Calculated properties

## Hf₃ZrO₈ (hafnium zirconium oxide) in Amm2, neutral Hf vacancy defect (Vac_{Hf}) (site 2 of 2), 24-atom supercell, referenced to the pure elements
PBEsol results
remark: doubtful: it includes the strain energy of another functional's geometry
E_f: 17.29 eV

## InGaPAs in R3m, neutral P vacancy defect (Vac_{P}), 28-atom supercell, referenced to the pure elements
PBE results
E_f: 2.39 eV

## Zn3S2Se in I-4m2, neutral S interstitial, under -1.5% of biaxial strain in the (001) plane, 30-atom cell, from the pure elements
SevenNet-0+D3(BJ) (machine-learned potential) results
E_f: 1.74 eV

## K₃Ta₂NbO₉ (potassium tantalum niobium oxide) in P4/mmm, neutral O vacancy defect (Vac_{O}) (site 1 of 4), 30-atom supercell, referenced to the pure elements
PBE results
remark: doubtful: it includes the strain energy of another functional's geometry
E_f: 6.21 eV

## MgZn₅O₆ (magnesium zinc oxide) in Cm, neutral O vacancy defect (Vac_{O}) (site 6 of 6), 36-atom supercell, referenced to the pure elements
SevenNet-0 (machine-learned potential) results
E_f: 5.05 eV

## monoclinic Li₂CO₃, neutral Li vacancy defect (Vac_{Li}), 36-atom supercell, referenced to the pure elements
RPBE results
remark: doubtful: it includes the strain energy of another functional's geometry
E_f: 4.49 eV

## Hf₃Zr₂S₃Se₇ in P3m1, neutral Se vacancy defect (Vac_{Se}) (site 2 of 7), 45-atom supercell, referenced to the pure elements
r2SCAN results
remark: doubtful: it includes the strain energy of another functional's geometry
E_f: 3.37 eV

## Mo₂SSe₃ in P6̄m2, neutral Se-on-Mo antisite (Se_{Mo}) (site 2 of 3), 36-atom supercell, referenced to the pure elements
LDA results
remark: doubtful: it includes the strain energy of another functional's geometry
E_f: 4.89 eV